Si on Al's site next to interstitial N in wurtzite AlN [P63mc] (charge -1, spin 1/2, about C1 symmetry, nucleus: Al with 4 N at 1.89 to 1.93 Å, 2.7 Å from the atom with the most spin) was studied in PBEsol on HSE06 geometries (remark: this charge is never the stable one; the isotropic part lacks core polarization), where its isotropic component of the aluminum-27 hyperfine interaction equals 4.87 MHz and its ²⁷Al dipolar hyperfine coupling b (A_∥ = a_iso + 2b) equals 5.67 MHz.

Within PBEsol on HSE06 geometries, F on O's site next to F on O's site in alpha-Al2O3 [R-3c] (charge -1, spin 1/2, about C1 symmetry, nucleus: Al with 1 F at 1.89 Å and 2 O at 1.89 to 1.93 Å, with the most spin) (remark: this charge is never the stable one; the isotropic part lacks core polarization) is found to have an isotropic component of the aluminum-27 hyperfine interaction of 10.1 MHz and a ²⁷Al dipolar hyperfine coupling b (A_∥ = a_iso + 2b) of 32.6 MHz.